Simulation summary

orthorhombic TaMo (Cmmm, orthorhombic) was studied in PBEsol+SOC, where its average DOS within approximately ±0.2 eV of the Fermi level equals 0.704 states/eV per atom and its ⟨v$_{F}$⟩ equals 6.585 10⁵ m/s. Within SevenNet-0 (machine-learned potential), cubic Sn$_{2}$TiBiO$_{6}$ (Fm-3m, cubic) is found to have a V/N of 14.2 Å³ per atom. cubic Os$_{3}$Si (Fm-3m, cubic) (on the lattice of Mo3Si) was studied in DFT-PBE, where its average DOS within approximately ±0.2 eV of the Fermi level equals 1.513 states/eV per atom and its ⟨v$_{F}$⟩ equals 2.560 10⁵ m/s. monoclinic ZrTiNi$_{2}$Si$_{4}$ (Pm, monoclinic) (+4.5% biaxial strain in the (010) plane) was studied in rSCAN, where its average DOS within approximately ±0.2 eV of the Fermi level equals 0.333 states/eV per atom. TiN (on the lattice of ZrN) was studied in DFT-PBE, where its average nearest-neighbor distance ⟨d$_{NN}$⟩ equals 2.292 Å and its average Ti-site bond length (6 nearest neighbors) equals 2.292 Å. monoclinic Pd$_{5}$Si$_{6}$ (C2/c, monoclinic) (at 6 GPa) was studied in RPBE, where its calculated energy gap equals 0.00 eV. Within PET-MAD-S 1.6 (machine-learned potential), tetragonal ordered Nb$_{0.5}$Ta$_{0.5}$C (P4/mmm, tetragonal) is found to have a VRH shear modulus G of 134.1 GPa, an E$_{Hill}$ of 337.8 GPa, an elastic modulus C$_{11}$ of 401.8 GPa, an elastic modulus C$_{12}$ of 231.8 GPa, an elastic modulus C$_{13}$ of 67.74 GPa and an elastic modulus C$_{33}$ of 574.8 GPa. In experiments on InAs (P63mc), a = 4.274 Å (wurtzite). In experiments on InAs (sphalerite, F-43m), the density is 5.66 g/cm³. Within DFT-PBEsol, wurtzite InAs (P63mc) is found to have a D$_{calc}$ of 5.576 g/cm^3, an average nearest-neighbor distance ⟨d$_{NN}$⟩ of 2.636 Å, a lattice constant a of 4.298 Å, a cell length c of 7.063 Å and a minimum pair distance r$_{min}$ around In sites of 2.636 Å. Experiment gives Fe0.2Co0.8 (alloy) a saturation moment per atom of 1.95 μB. tetragonal FeCo$_{4}$ (I4/mmm, tetragonal) was studied in LAK, where its total magnetic moment per atom equals 1.99 Bohr magnetons per atom. orthorhombic ZrSi (Cmmm, orthorhombic) (on the lattice of TiSi) was studied in DFT-PBE, where its average DOS within approximately ±0.2 eV of the Fermi level equals 0.365 states/eV per atom. monoclinic ordered Ge$_{1.5}$Si$_{1.5}$N$_{4}$ (C2, monoclinic) was studied in SevenNet-0 (machine-learned potential) (remark: without LO-TO splitting), where its maximum zone-center phonon frequency (no LO-TO splitting) equals 895 cm⁻¹. Within DFT-r2SCAN, Pd3Cu3Sn2 (R-3m) (at 4 GPa) is found to have an average DOS within approximately ±0.2 eV of the Fermi level of 0.279 states/eV per atom. tetragonal CoPdSi$_{4}$ (I4$_{1}$/amd, tetragonal) was studied in MACE-MPA-0 (machine-learned potential), where its VRH shear modulus G equals 19.27 GPa, its E$_{Hill}$ equals 55.51 GPa, its elastic modulus C$_{11}$ equals 169.9 GPa, its elastic modulus C$_{12}$ equals 163.3 GPa, its elastic modulus C$_{13}$ equals 137.8 GPa and its elastic modulus C$_{33}$ equals 183.7 GPa. the cadmium zinc titanium oxide CdZnTi2O6 (R3) (+1% (0001) biaxial strain, out-of-plane dimension fixed) was studied in DFT-PBEsol, where its strain energy E$_{s}$ equals 2.826 meV per atom and its mean biaxial stress (tension positive) equals 4.579 GPa. trigonal ordered Ga$_{0.75}$Al$_{0.25}$N (P3m1, trigonal) (-0.5% biaxial strain in the (0001) plane) was studied in DFT-PBEsol, where its electron effective mass m* equals 0.22 mₑ. Within SevenNet-0 (machine-learned potential), trigonal YAlN$_{2}$ (P3m1, trigonal) is found to have a V/N of 14.8 Å³ per atom.